First-principles data

KTlZnSiTe4 (I222), temperature: 300 / Boltzmann equation in PET-MAD, on a structure that the potential relaxed and DFT didn't / mean lattice thermal conductivity at 300 K by the Boltzmann equation in a learned potential: 0.39 W/(m K) / lattice thermal conductivity in its best direction at 300 K by the Boltzmann equation in a learned potential: 0.73 W/(m K) / lattice thermal conductivity in its worst direction at 300 K by the Boltzmann equation in a learned potential: 0.21 W/(m K) / ratio of the best direction's lattice thermal conductivity to the worst's at 300 K by the Boltzmann equation in a learned potential: 3.43 / mean lattice thermal conductivity with one isotope of each element at 300 K by the Boltzmann equation in a learned potential: 0.40 W/(m K) / mean width of the phonons, as a share of their frequency, at 300 K by the Boltzmann equation in a learned potential: 7.46 %
K2BiNi3O8 (P21/c), temperature: 300 / Boltzmann equation in PET-OMat, on a structure that the potential relaxed and DFT didn't / mean lattice thermal conductivity at 300 K by the Boltzmann equation in a learned potential: 1.23 W/(m K) / lattice thermal conductivity in its best direction at 300 K by the Boltzmann equation in a learned potential: 1.68 W/(m K) / lattice thermal conductivity in its worst direction at 300 K by the Boltzmann equation in a learned potential: 0.40 W/(m K) / ratio of the best direction's lattice thermal conductivity to the worst's at 300 K by the Boltzmann equation in a learned potential: 4.22 / mean lattice thermal conductivity with one isotope of each element at 300 K by the Boltzmann equation in a learned potential: 1.24 W/(m K) / mean width of the phonons, as a share of their frequency, at 300 K by the Boltzmann equation in a learned potential: 3.70 %
Zn2InGe2N5 (C2221), temperature: 300, grain: 20 / Boltzmann equation in PET-MAD, on a structure that the potential relaxed and DFT didn't / mean lattice thermal conductivity at 300 K by the Boltzmann equation in a learned potential: 39.52 W/(m K) / lattice thermal conductivity in its best direction at 300 K by the Boltzmann equation in a learned potential: 42.60 W/(m K) / lattice thermal conductivity in its worst direction at 300 K by the Boltzmann equation in a learned potential: 34.83 W/(m K) / ratio of the best direction's lattice thermal conductivity to the worst's at 300 K by the Boltzmann equation in a learned potential: 1.22 / mean lattice thermal conductivity with one isotope of each element at 300 K by the Boltzmann equation in a learned potential: 41.86 W/(m K) / mean width of the phonons, as a share of their frequency, at 300 K by the Boltzmann equation in a learned potential: 0.65 %
VOF (Pnma), temperature: 300 / Boltzmann equation in PET-OMat, on a structure that the potential relaxed and DFT didn't / mean lattice thermal conductivity at 300 K by the Boltzmann equation in a learned potential: 12.64 W/(m K) / lattice thermal conductivity in its best direction at 300 K by the Boltzmann equation in a learned potential: 23.00 W/(m K) / lattice thermal conductivity in its worst direction at 300 K by the Boltzmann equation in a learned potential: 6.36 W/(m K) / ratio of the best direction's lattice thermal conductivity to the worst's at 300 K by the Boltzmann equation in a learned potential: 3.62 / mean lattice thermal conductivity with one isotope of each element at 300 K by the Boltzmann equation in a learned potential: 12.64 W/(m K) / mean width of the phonons, as a share of their frequency, at 300 K by the Boltzmann equation in a learned potential: 1.62 %
Sc2HfS5 (C2/m), temperature: 300 / Boltzmann equation in PET-MAD, on a structure that the potential relaxed and DFT didn't / mean lattice thermal conductivity at 300 K by the Boltzmann equation in a learned potential: 5.38 W/(m K) / lattice thermal conductivity in its best direction at 300 K by the Boltzmann equation in a learned potential: 7.62 W/(m K) / lattice thermal conductivity in its worst direction at 300 K by the Boltzmann equation in a learned potential: 3.14 W/(m K) / ratio of the best direction's lattice thermal conductivity to the worst's at 300 K by the Boltzmann equation in a learned potential: 2.43 / mean lattice thermal conductivity with one isotope of each element at 300 K by the Boltzmann equation in a learned potential: 5.41 W/(m K) / mean width of the phonons, as a share of their frequency, at 300 K by the Boltzmann equation in a learned potential: 1.80 %
Ba11Si2As8 (Iba2), temperature: 300 / Boltzmann equation in PET-MAD, on a structure that the potential relaxed and DFT didn't / mean lattice thermal conductivity at 300 K by the Boltzmann equation in a learned potential: 0.37 W/(m K) / lattice thermal conductivity in its best direction at 300 K by the Boltzmann equation in a learned potential: 0.39 W/(m K) / lattice thermal conductivity in its worst direction at 300 K by the Boltzmann equation in a learned potential: 0.35 W/(m K) / ratio of the best direction's lattice thermal conductivity to the worst's at 300 K by the Boltzmann equation in a learned potential: 1.10 / mean lattice thermal conductivity with one isotope of each element at 300 K by the Boltzmann equation in a learned potential: 0.37 W/(m K) / mean width of the phonons, as a share of their frequency, at 300 K by the Boltzmann equation in a learned potential: 4.29 %
GaAl2SbAs2 (P3m1), temperature: 300 / Boltzmann equation in PET-MAD, on a structure that the potential relaxed and DFT didn't / mean lattice thermal conductivity at 300 K by the Boltzmann equation in a learned potential: 30.32 W/(m K) / lattice thermal conductivity in its best direction at 300 K by the Boltzmann equation in a learned potential: 36.52 W/(m K) / lattice thermal conductivity in its worst direction at 300 K by the Boltzmann equation in a learned potential: 17.90 W/(m K) / ratio of the best direction's lattice thermal conductivity to the worst's at 300 K by the Boltzmann equation in a learned potential: 2.04 / mean lattice thermal conductivity with one isotope of each element at 300 K by the Boltzmann equation in a learned potential: 30.67 W/(m K) / mean width of the phonons, as a share of their frequency, at 300 K by the Boltzmann equation in a learned potential: 0.45 %
AcSeS (Pnma), temperature: 300 / Boltzmann equation in PET-MAD, on a structure that the potential relaxed and DFT didn't / mean lattice thermal conductivity at 300 K by the Boltzmann equation in a learned potential: 1.41 W/(m K) / lattice thermal conductivity in its best direction at 300 K by the Boltzmann equation in a learned potential: 1.70 W/(m K) / lattice thermal conductivity in its worst direction at 300 K by the Boltzmann equation in a learned potential: 0.95 W/(m K) / ratio of the best direction's lattice thermal conductivity to the worst's at 300 K by the Boltzmann equation in a learned potential: 1.80 / mean lattice thermal conductivity with one isotope of each element at 300 K by the Boltzmann equation in a learned potential: 1.42 W/(m K) / mean width of the phonons, as a share of their frequency, at 300 K by the Boltzmann equation in a learned potential: 3.03 %
CuPd3O4 (Pnnm), temperature: 300 / Boltzmann equation in PET-MAD, on a structure that the potential relaxed and DFT didn't / mean lattice thermal conductivity at 300 K by the Boltzmann equation in a learned potential: 35.08 W/(m K) / lattice thermal conductivity in its best direction at 300 K by the Boltzmann equation in a learned potential: 38.34 W/(m K) / lattice thermal conductivity in its worst direction at 300 K by the Boltzmann equation in a learned potential: 32.52 W/(m K) / ratio of the best direction's lattice thermal conductivity to the worst's at 300 K by the Boltzmann equation in a learned potential: 1.18 / mean lattice thermal conductivity with one isotope of each element at 300 K by the Boltzmann equation in a learned potential: 37.32 W/(m K) / mean width of the phonons, as a share of their frequency, at 300 K by the Boltzmann equation in a learned potential: 0.64 %
Mg2HgTe3 (Cmc2_1), temperature: 300 / Boltzmann equation in PET-MAD, on a structure that the potential relaxed and DFT didn't / mean lattice thermal conductivity at 300 K by the Boltzmann equation in a learned potential: 1.39 W/(m K) / lattice thermal conductivity in its best direction at 300 K by the Boltzmann equation in a learned potential: 1.72 W/(m K) / lattice thermal conductivity in its worst direction at 300 K by the Boltzmann equation in a learned potential: 1.11 W/(m K) / ratio of the best direction's lattice thermal conductivity to the worst's at 300 K by the Boltzmann equation in a learned potential: 1.55 / mean lattice thermal conductivity with one isotope of each element at 300 K by the Boltzmann equation in a learned potential: 1.41 W/(m K) / mean width of the phonons, as a share of their frequency, at 300 K by the Boltzmann equation in a learned potential: 2.35 %
ordered MgSe0.5S0.5 (R-3m), temperature: 300 / Boltzmann equation in PET-MAD, on a structure that the potential relaxed and DFT didn't / mean lattice thermal conductivity at 300 K by the Boltzmann equation in a learned potential: 5.10 W/(m K) / lattice thermal conductivity in its best direction at 300 K by the Boltzmann equation in a learned potential: 5.14 W/(m K) / lattice thermal conductivity in its worst direction at 300 K by the Boltzmann equation in a learned potential: 5.07 W/(m K) / ratio of the best direction's lattice thermal conductivity to the worst's at 300 K by the Boltzmann equation in a learned potential: 1.01 / mean lattice thermal conductivity with one isotope of each element at 300 K by the Boltzmann equation in a learned potential: 5.24 W/(m K) / mean width of the phonons, as a share of their frequency, at 300 K by the Boltzmann equation in a learned potential: 2.35 %
GdYO2S (P3m1), temperature: 300 / Boltzmann equation in PET-OMat, on a structure that the potential relaxed and DFT didn't / mean lattice thermal conductivity at 300 K by the Boltzmann equation in a learned potential: 10.60 W/(m K) / lattice thermal conductivity in its best direction at 300 K by the Boltzmann equation in a learned potential: 12.02 W/(m K) / lattice thermal conductivity in its worst direction at 300 K by the Boltzmann equation in a learned potential: 7.74 W/(m K) / ratio of the best direction's lattice thermal conductivity to the worst's at 300 K by the Boltzmann equation in a learned potential: 1.55 / mean lattice thermal conductivity with one isotope of each element at 300 K by the Boltzmann equation in a learned potential: 10.71 W/(m K) / mean width of the phonons, as a share of their frequency, at 300 K by the Boltzmann equation in a learned potential: 1.49 %
Tb4Ga2O9 (P2_1/c), temperature: 300 / Boltzmann equation in PET-OMat, on a structure that the potential relaxed and DFT didn't / mean lattice thermal conductivity at 300 K by the Boltzmann equation in a learned potential: 1.47 W/(m K) / lattice thermal conductivity in its best direction at 300 K by the Boltzmann equation in a learned potential: 1.62 W/(m K) / lattice thermal conductivity in its worst direction at 300 K by the Boltzmann equation in a learned potential: 1.35 W/(m K) / ratio of the best direction's lattice thermal conductivity to the worst's at 300 K by the Boltzmann equation in a learned potential: 1.20 / mean lattice thermal conductivity with one isotope of each element at 300 K by the Boltzmann equation in a learned potential: 1.47 W/(m K) / mean width of the phonons, as a share of their frequency, at 300 K by the Boltzmann equation in a learned potential: 4.20 %
MgOsMo3O8 (P6_3mc), temperature: 300 / Boltzmann equation in PET-MAD, on a structure that the potential relaxed and DFT didn't / mean lattice thermal conductivity at 300 K by the Boltzmann equation in a learned potential: 8.16 W/(m K) / lattice thermal conductivity in its best direction at 300 K by the Boltzmann equation in a learned potential: 10.03 W/(m K) / lattice thermal conductivity in its worst direction at 300 K by the Boltzmann equation in a learned potential: 4.41 W/(m K) / ratio of the best direction's lattice thermal conductivity to the worst's at 300 K by the Boltzmann equation in a learned potential: 2.27 / mean lattice thermal conductivity with one isotope of each element at 300 K by the Boltzmann equation in a learned potential: 8.34 W/(m K) / mean width of the phonons, as a share of their frequency, at 300 K by the Boltzmann equation in a learned potential: 1.11 %
CaPd3O6 (Cmmm), temperature: 300 / Boltzmann equation in PET-MAD, on a structure that the potential relaxed and DFT didn't / mean lattice thermal conductivity at 300 K by the Boltzmann equation in a learned potential: 29.02 W/(m K) / lattice thermal conductivity in its best direction at 300 K by the Boltzmann equation in a learned potential: 33.49 W/(m K) / lattice thermal conductivity in its worst direction at 300 K by the Boltzmann equation in a learned potential: 23.02 W/(m K) / ratio of the best direction's lattice thermal conductivity to the worst's at 300 K by the Boltzmann equation in a learned potential: 1.45 / mean lattice thermal conductivity with one isotope of each element at 300 K by the Boltzmann equation in a learned potential: 30.23 W/(m K) / mean width of the phonons, as a share of their frequency, at 300 K by the Boltzmann equation in a learned potential: 0.80 %
ordered Sn0.5Ge0.5O2 (Cmmm), temperature: 300 / Boltzmann equation in PET-MAD, on a structure that the potential relaxed and DFT didn't / mean lattice thermal conductivity at 300 K by the Boltzmann equation in a learned potential: 31.73 W/(m K) / lattice thermal conductivity in its best direction at 300 K by the Boltzmann equation in a learned potential: 36.55 W/(m K) / lattice thermal conductivity in its worst direction at 300 K by the Boltzmann equation in a learned potential: 23.27 W/(m K) / ratio of the best direction's lattice thermal conductivity to the worst's at 300 K by the Boltzmann equation in a learned potential: 1.57 / mean lattice thermal conductivity with one isotope of each element at 300 K by the Boltzmann equation in a learned potential: 33.04 W/(m K) / mean width of the phonons, as a share of their frequency, at 300 K by the Boltzmann equation in a learned potential: 1.07 %